First-principles data

GeSb2S4, ultrathin sheet, keeping the GeSb2Se4 lattice by PBE+D2 (remark: doubtful) -> near-Fermi-level density of states (DOS, window half-width ≈ 0.2 eV) 0.142 states/eV per atom
cubic manganese gallium nitride (Mn3GaN) (Pm-3m, no. 221) by SCAN -> near-Fermi-level density of states (DOS, window half-width ≈ 0.2 eV) 0.572 states/eV per atom, spin polarization near E_F -54.46 %, largest single-site spin moment (m_max) 3.164 Bohr magnetons [experimental value: ordered moment 2.34 μB (cubic, for Mn, 4.2 K)]
tetragonal zinc oxide (ZnO) (P42/mmc, no. 131) by r2SCAN meta-GGA (remark: doubtful) -> near-Fermi-level density of states (DOS, window half-width ≈ 0.2 eV) 0.023 states/eV per atom
KNi2Se2 (I4/mmm), +2% biaxial strain in the (001) plane by AM05 -> near-Fermi-level density of states (DOS, window half-width ≈ 0.2 eV) 1.098 states/eV per atom, total energy per atom referenced to zero strain 3.136 meV per atom, avg. in-plane stress (+ = tension) 1.240 GPa